{"compound": "SnSSe", "system": "two-dimensional (2D) nanosheet, uniaxially strained in-plane by +1.5%, normal to a shortest lattice vector, remaining dimensions unchanged", "method": "PBEsol+D3(BJ)", "remark": "doubtful", "conduction band minimum below the vacuum level [eV]": 5.6}
{"compound": "CrOCl", "system": "sheet", "method": "GGA-PBEsol", "conduction band minimum below the vacuum level [eV]": 4.9}
{"compound": "Pb3GeSe4", "system": "sheet", "method": "LAK", "remark": "doubtful", "conduction band minimum below the vacuum level [eV]": 2.7}
{"compound": "GeSb2Te4", "system": "two-dimensional (2D) nanosheet", "method": "rev-vdW-DF2", "remark": "doubtful", "conduction band minimum below the vacuum level [eV]": 4.4}
{"compound": "PbPtSe4", "system": "sheet", "method": "BLYP", "conduction band minimum below the vacuum level [eV]": 5.1}
{"compound": "InGaSe3", "system": "two-dimensional (2D) nanosheet, uniaxial ΔL/L0 = -1% along the in-plane direction orthogonal to a shortest lattice vector", "method": "LDA", "remark": "doubtful", "conduction band minimum below the vacuum level [eV]": 6.1}
{"compound": "Sb2STe2", "system": "sheet, -0.75% biaxial strain in its plane", "method": "r2SCAN+D3(BJ)", "remark": "doubtful", "conduction band minimum below the vacuum level [eV]": 3.9}
{"compound": "Sn2Ge2SSe3", "system": "two-dimensional (2D) nanosheet", "method": "rVV10", "remark": "doubtful", "conduction band minimum below the vacuum level [eV]": 3.4}
{"compound": "HfSe3", "system": "two-dimensional (2D) nanosheet", "method": "GGA-PBE", "conduction band minimum below the vacuum level [eV]": 4.9}
{"compound": "W2S3Se", "system": "two-dimensional (2D) nanosheet", "method": "optB88-vdW", "remark": "doubtful", "conduction band minimum below the vacuum level [eV]": 4.3}
{"compound": "GaAlO3", "system": "two-dimensional (2D) nanosheet", "method": "HSE06", "remark": "doubtful", "conduction band minimum below the vacuum level [eV]": 6.6}
{"compound": "SnSe2", "system": "two-dimensional (2D) nanosheet", "method": "HSE06", "conduction band minimum below the vacuum level [eV]": 5.2}
{"compound": "WSeTe", "system": "two-dimensional (2D) nanosheet, in-plane εxx = εyy = +1%", "method": "r2SCAN+D3(BJ)", "remark": "doubtful", "conduction band minimum below the vacuum level [eV]": 4.2}
{"compound": "CdZnBr4", "system": "sheet, on the lattice of CdZnCl4", "method": "rSCAN", "conduction band minimum below the vacuum level [eV]": 3.2}
{"compound": "Bi2SSeTe", "system": "two-dimensional (2D) nanosheet, in-plane εxx = εyy = -1.5%", "method": "r²SCAN", "remark": "doubtful", "conduction band minimum below the vacuum level [eV]": 4.4}
{"compound": "ZrSe2", "system": "two-dimensional (2D) nanosheet", "method": "r²SCAN", "conduction band minimum below the vacuum level [eV]": 5.1}
{"compound": "ScBiTa2O4S4", "system": "sheet", "method": "HSE06", "remark": "doubtful", "conduction band minimum below the vacuum level [eV]": 3.2}
{"compound": "MoTe2", "system": "two-dimensional (2D) nanosheet", "method": "HSE06@PBE", "conduction band minimum below the vacuum level [eV]": 3.4}
{"compound": "Ti2S3Se", "system": "two-dimensional (2D) nanosheet", "method": "HSE06", "remark": "doubtful: this k-mesh is coarse for a metal", "conduction band minimum below the vacuum level [eV]": 5.4}
{"compound": "Hf2N2IBr", "system": "two-dimensional (2D) nanosheet", "method": "GGA-PBEsol", "remark": "doubtful", "conduction band minimum below the vacuum level [eV]": 4.3}
{"compound": "WSe2", "system": "two-dimensional (2D) nanosheet", "method": "GGA-PBE", "conduction band minimum below the vacuum level [eV]": 3.5}
{"compound": "In2SeS", "system": "sheet", "method": "PBE+D3", "remark": "doubtful", "conduction band minimum below the vacuum level [eV]": 4.6}
{"compound": "WMo2S4TeSe", "system": "sheet, +1.5% biaxial strain in its plane", "method": "LAK", "remark": "doubtful", "conduction band minimum below the vacuum level [eV]": 3.7}
{"compound": "WMoSe4", "system": "two-dimensional (2D) nanosheet", "method": "GGA-PBE", "conduction band minimum below the vacuum level [eV]": 3.8}